Simulation summary

When Al-site-doped AlN (P63mc, [Sn]/([Sn]+[Al]) = 2.78%, N_Sn = 1.3×10²¹ cm⁻³) (periodic neutral impurities, r2SCAN lattice of the undoped host, spin-orbit coupling neglected) is calculated with TASK on r2SCAN geometries (remark: not checked against measurements), the magnetic moment per dopant atom is 1 μB, the local magnetic moment of Sn is 0.21 μB and the mag. moment on the atoms bonded to Sn is 0.47 μB.
When InGaZnO4 (R3m) containing 1.4×10²¹ cm⁻³ of Mn_Ga defects (11.1% of Ga sites) (crystalline, separate Ga and Zn layers, periodic dopants (q = 0), undoped r2SCAN cell, w/o SOC) is calculated with r2SCAN meta-GGA (remark: not checked against measurements), the magnetic moment per dopant atom is 4 μB, the local magnetic moment of Mn is 3.66 μB and the mag. moment on the atoms bonded to Mn is 0.09 μB.
We ran HSE06 on r2SCAN+rVV10 geometries on 2H-MoSe2:Sb (P63/mmc, 6.25% Se-site substitution, [Sb] = 2.0×10²¹ cm⁻³) (bulk layered compound, periodic impurities in the neutral charge state, lattice vectors from r2SCAN+rVV10 before doping, SOC off) (remark: not checked against measurements; unreliable, as the coarse k-mesh may polarize the carriers falsely) and found that its magnetic moment per dopant atom is 0.85 μB, its local magnetic moment of Sb is 0.12 μB and its mag. moment on the atoms bonded to Sb is 0.34 μB.
We ran LAK on r2SCAN geometries on InAlP2 (space group P-4m2) with 12.5% of the Al atoms replaced by Si (1.4×10²¹ cm⁻³) (ordered alloy supercell, periodic charge-neutral doping, pristine r2SCAN lattice constants, SOC not included) (remark: not checked against measurements) and found that its magnetic moment per dopant atom is 0.14 μB, its local magnetic moment of Si is 0.02 μB and its mag. moment on the atoms bonded to Si is 0.01 μB.